HSE06 hybrid DFT gives B_Ga-Ga_As in GaAs (charge +1, spin 1/2, about Cs symmetry, nucleus: As with 4 Ga at 2.45 to 2.48 Å, 3.79 Å from the atom with the most spin, mean of 2 alike) (remark: probably depends on the cell's size; the isotropic part lacks core polarization; in a test radical the isotropic part was over 25% off the all-electron value) a ⁷⁵As isotropic hyperfine coupling constant a_iso of 28.7 MHz and an axial hyperfine interaction parameter b for ⁷⁵As (where A∥ = a + 2b) of 12.6 MHz.